Computed values

Task: estimate the MACE-MPA-0 (machine-learned potential) result for MoPt4 (space group I4/mmm).
Answer: heat of formation -0.2 eV per atom

Task: estimate the PBEsol result for CaGe3V (space group P63/mmc).
Answer: bulk elastic modulus 94 GPa

Q: What does r²SCAN give for vanadium replacing Ti in F5OTi2 (space group Imm2) (1 in 8)?
A: The electronic DOS in a window of about ±0.4 eV centered on the Fermi energy is 0.330 states/eV per atom, the electron spin polarization in an energy window around EF is 80.94 % and the total magnetization of the cell is 5 μB.

Q: What does r²SCAN give for Ag3Cu2 (space group P4mm)?
A: The unit-cell parameter a is 2.888 Å and the unit-cell edge length c is 17.95 Å.

Q: What does MS-PBEl give for F replacing O (FO) (site 8 of 9) in aluminum oxide (Al2O3) (space group Pm) (1 in 18) (remark: doubtful: it includes the strain energy of another functional's geometry)?
A: The substitution energy is 2.9 eV.

Q: What does sX-LDA give for the (001) face of weissbergite (thallium antimony sulfide) (space group P-1) (11.2 Å film) (remark: doubtful: it includes the strain energy of another functional's geometry)?
A: The surface formation energy is 0.2 J m⁻².

Q: What does HSE06 give for the (010) face of double perovskite InO6ReSr2 (8.6 Å film)?
A: The highest spin magnetic moment among all atomic sites is 1.085 μB.

Task: estimate the r²SCAN result for Ba2OS3Sr2 (space group I4/mmm) (remark: doubtful: two programs disagree under PBEsol).
Answer: reciprocal of the direction-averaged inverse hole effective mass 0.893 m_0

Task: estimate the r²SCAN result for the (101) face of Br2Cl4Rb2Zr (space group I4/m) (11.9 Å film).
Answer: ionization potential (IP) 7.0 eV

Task: estimate the PBEsol+SOC result for the (11-20) face of Mg2NiO3 (space group P-3m1) (4.5 Å film).
Answer: EA 3.6 eV

Q: What does r²SCAN give for TiCuGa (space group P-62m)?
A: The calculated Eg is 0.0 eV.

Q: What does SevenNet-l3i5 (machine-learned potential) give for Ca7O12Ru2Zn (space group R32)?
A: The volume is 13 Å³ per atom.